Calculated properties

RPBE//r2SCAN+rVV10 run on alpha-cristobalite SiO₂ (101) surface, single silanol coverage 4.9 /nm², reaction O-H* + Zr(NMe2)4 → O-Zr(NMe2)3* + HNMe2 (first ligand exchange), 1.63 nm² supercell (remark: not checked against measurements) finished: binding energy before reaction (negative if bound) = 0.24 eV, E(separated products) − E(separated reactants) = -0.91 eV, reaction energy for the lowest-energy site found, between separated reactants and separated products = -0.79 eV, energy change from separated reactants to products still adsorbed on the surface = -0.75 eV, desorption energy E_des (gaseous product) = -0.16 eV
rev-vdW-DF2//r2SCAN+rVV10 run on (2×1) Si(100) with H on every dimer atom, one each, etch step (*Ge)(*Si)(*SiH)SiH + HCl(g) → (*Ge)(*Si)SiHCl + *SiH2 (HCl breaking the Si-Si dimer bond; Ge in place of one of the site's Si neighbours), 1.18 nm² supercell (remark: not checked against measurements) finished: initial-state adsorption energy E_ads (negative values indicate binding) = -0.14 eV, energy of reaction, separated reactants to product = -0.90 eV
r2SCAN+rVV10 run on β-phase Si₃N₄(0001) with surface group densities of 6.0 nm⁻² (NH₂) and 6.0 nm⁻² (NH), reaction N-H* + Sn(NMe2)4 → N-Sn(NMe2)3* + HNMe2 (first ligand exchange), 1.50 nm² supercell (remark: not checked against measurements) finished: binding energy before reaction (negative if bound) = -0.91 eV, E(separated products) − E(separated reactants) = -0.63 eV, reaction energy for the lowest-energy site found, between separated reactants and separated products = -0.69 eV, energy change from separated reactants to products still adsorbed on the surface = -0.36 eV
RPBE//r2SCAN+rVV10 run on Ge(110), with one H on each top Ge atom, etch step (*Ge)(*GeH)2GeF + H2O(g) → (*Ge)(*GeH)GeF(OH) + *GeH2 (H2O breaking the Ge-Ge chain bond), 1.36 nm² cell (remark: not checked against measurements) finished: binding energy of the reactant to the surface (negative if bound) = -0.06 eV, relative energy of the product (separated reactants = 0) = 1.36 eV
ωB97M-V//r2SCAN+rVV10 run on bare monoclinic HfO2(001), etch step CH3F(g) → CH3 (on 1 O) + F (on 2 Hf) (CH3F breaking its C-F bond), 1.06 nm² cell (remark: not checked against measurements; the surface is metastable, as it has a lower form) finished: initial-state adsorption energy E_ads (negative values indicate binding) = -0.94 eV, energy of reaction, separated reactants to product = -2.81 eV
ωB97M-V//r2SCAN+rVV10 with a CCSD(T) cluster correction run on Si₀.₅Ge₀.₅(100)-(2×1) with one H per dimer atom, etch step (*Ge)2(*SiH)GeH + HF(g) → (*Ge)2(*SiH)GeF + H2(g) (HF replacing H), 1.22 nm² supercell (remark: not checked against measurements; one random arrangement of the alloy) finished: initial-state adsorption energy E_ads (negative values indicate binding) = -0.19 eV, energy of reaction between the separated reactants and the separated products = -0.21 eV, reaction energy with products still adsorbed, relative to the separated reactants = -0.28 eV, desorption energy of the product molecule = 0.07 eV
HSE06-D3(BJ)//r2SCAN+rVV10 run on bare a-InGaZnO₄, etch step CCl4(g) → CCl3 (on 1 Ga and 1 O) + Cl (on 2 Zn) (CCl4 breaking its C-Cl bond), 1.16 nm² supercell (remark: not checked against measurements; one patch of a glass that a learned potential made) finished: initial-state adsorption energy E_ads (negative values indicate binding) = -0.97 eV, energy of reaction, separated reactants to product = -3.08 eV
rev-vdW-DF2//r2SCAN+rVV10 run on hydroxylated In₂O₃ (bixbyite) (111), 3.4 bridging OH/nm^2, reaction O-Sn(NMe2)3* + H2O → O-Sn(NMe2)2(OH)* + HNMe2 (co-reactant's ligand exchange; following O-H* + Sn(NMe2)4 → O-Sn(NMe2)3* + HNMe2; the grafted Sn is bonded to one O of the surface), 1.78 nm² supercell (remark: not checked against measurements) finished: binding energy before reaction (negative if bound) = -0.69 eV, E(separated products) − E(separated reactants) = -0.38 eV, energy change from separated reactants to products still adsorbed on the surface = -1.48 eV, desorption energy E_des (gaseous product) = 1.11 eV
r2SCAN+rVV10 run on amorphous Al₂O₃ with an areal fluorine density of 7.2 atoms/nm², etch step HBr(g) → Br (on 1 Al) + H (on 1 O) (HBr splitting its H-Br bond, starting over Al and O), cell area 1.11 nm² (remark: not checked against measurements; one patch of a glass that a learned potential made; the surface is metastable, as it has a lower form) finished: binding energy of the reactant to the surface (negative if bound) = -0.64 eV
rev-vdW-DF2//r2SCAN+rVV10 run on adsorbate-free MgO(100), etch step CH3Cl(g) → CH3 (on 1 O) + Cl (on 1 Mg) (CH3Cl breaking its C-Cl bond), cell area 1.41 nm² (remark: not checked against measurements) finished: binding energy of the reactant to the surface (negative if bound) = -0.32 eV, relative energy of the product (separated reactants = 0) = -0.21 eV
rev-vdW-DF2//r2SCAN+rVV10 run on otherwise H-covered 4H-SiC(000-1) with bilayer steps, reaction H2O(g) → OH* + H* (dissociative adsorption; OH goes to the Si atom and H to the C atom) at an atom of a step's edge and a top atom bonded to it (bare Si and bare C), 2.62 nm² cell (remark: not checked against measurements) finished: binding energy before reaction (negative if bound) = -0.83 eV, product energy referenced to the separated reactants = -3.62 eV